- CsAg5Te3 in P42/mnm, on the r2SCAN+rVV10 structure: HLE17 calculated bandgap energy 0.39 eV